Simulation summary

We ran r2SCAN on r2SCAN+rVV10 geometries on a surface O atom (bonded to 3 Zr, and to Si of the adsorbate; 1.1 Å below the adsorbate-free surface's top heavy atom) beside intact adsorbed SiH4 on hydroxylated monoclinic ZrO2(-111), with 4.5 bridging OH per nm² (coverage 0.75 per nm²) (remark: a bond of the surface opens) and found that its Bader charge on O in the ground state is -1.46 e and its O Bader charge (core-hole state, incl. hole charge) is -0.90 e.
When the band of the Si-O stretch of O bonded to Hf and Si (mixed with the Hf-O stretch of O bonded to Hf and Si; one mode per cell) at the reacting site after the step O-H* + HfCl4 → O-HfCl3* + HCl on α-quartz SiO2(0001) with a geminal silanol density of 9.7 nm⁻² (slab model with a cell area of 1.4 nm²) is calculated with r2SCAN+rVV10 (remark: such values missed their lab check in r2SCAN+rVV10; the product may have lower forms), the harm. freq. is 1033 cm^-1 and the harmonic frequency with H replaced by D is 1035 cm^-1.